Computed values

When Ta3Ru5B2 in P4/mbm is calculated with GGA-PBE (remark: doubtful: the k-mesh, or the interpolation on it, may be too coarse), the lattice constant c is 3.007 Å, the crystallographic density D_x is 13.23 g/cc, the average nearest-neighbour interatomic distance is 2.337 Å, the shortest B nearest-neighbour distance is 2.185 Å and the distance from boron to the furthest atom in its first coordination sphere is 2.210 Å.
We ran GGA-PBEsol on CoFe₂Ni in P4/mmm (biaxial ε_∥ = -0.5%, (100) plane) and found that its lattice constant c is 5.280 Å, its crystallographic density D_x is 8.683 g/cc, its average nearest-neighbour interatomic distance is 2.427 Å, its shortest Co nearest-neighbour distance is 2.426 Å, its distance from cobalt to the furthest atom in its first coordination sphere is 2.904 Å and its lattice strain perpendicular to the (100) planes is 0.992 %.
We ran GGA-PBEsol on Tl3AsS3 in R3m (+2% biaxial strain in the (11-20) plane) and found that its lattice constant c is 7.114 Å, its crystallographic density D_x is 7.071 g/cc, its average nearest-neighbour interatomic distance is 2.579 Å, its shortest As nearest-neighbour distance is 2.270 Å, its distance from arsenic to the furthest atom in its first coordination sphere is 2.278 Å and its lattice strain perpendicular to the (11-20) planes is -1.464 %. When unstrained Tl3AsS3 (ellisite, R3m) is measured, a = 9.571, c = 6.989 Å (hexagonal axes, X-ray diffraction) and the density is 7.18 g/cm³ (calculated from X-ray cell).
When SeSn₂Te in P4/mmm (biaxial ε_∥ = +1.5%, (100) plane) is calculated with r2SCAN meta-GGA, the lattice constant c is 6.310 Å, the crystallographic density D_x is 6.049 g/cc, the average nearest-neighbour interatomic distance is 3.108 Å, the shortest Sn nearest-neighbour distance is 3.108 Å, the distance from tin to the furthest atom in its first coordination sphere is 3.155 Å and the lattice strain perpendicular to the (100) planes is -1.042 %.
We ran GGA-PBEsol on AuMn in C2/m (biaxial ε_∥ = -1.5%, (100) plane) (remark: doubtful: a label or description may not fit the structure that was computed) and found that its lattice constant c is 4.604 Å and its lattice strain perpendicular to the (100) planes is 1.349 %.
When BInSb₂ in P-4m2 (biaxial ε_∥ = +3%, (100) plane) is calculated with GGA-PBEsol, the lattice constant c is 6.359 Å, the crystallographic density D_x is 5.907 g/cc, the average nearest-neighbour interatomic distance is 2.470 Å, the shortest In nearest-neighbour distance is 2.791 Å, the distance from indium to the furthest atom in its first coordination sphere is 2.812 Å and the lattice strain perpendicular to the (100) planes is -3.740 %.
We ran GGA-PBEsol on Cu₂SSe in P3m1 (biaxial ε_∥ = -3%, (100) plane) and found that its lattice constant c is 16.40 Å, its crystallographic density D_x is 5.733 g/cc, its average nearest-neighbour interatomic distance is 2.269 Å, its shortest Cu nearest-neighbour distance is 2.257 Å, its distance from copper to the furthest atom in its first coordination sphere is 2.935 Å and its lattice strain perpendicular to the (100) planes is 4.032 %.
When KAlF4 in I-4m2 is calculated with GGA-PBE (remark: doubtful), the lattice constant c is 3.764 Å.